Computed values

Ba2Si5N8 [Pmn21], at 600 K
functional: r2SCAN
median heat-carrier MFP: 26 nm
thermal-conductivity-weighted median phonon group velocity: 3.4 km s⁻¹
median relaxation time of heat-carrying phonons: 9.5 ps